{"formula": "Nb₇W₆O₃₀", "sg": "P3", "xc": "DFT-r2SCAN", "density ρ [g/cm^3]": 6.560, "mean nearest-neighbour (NN) spacing [Å]": 1.917, "unit cell dimension a [Å]": 5.337, "unit cell dimension c [Å]": 22.91}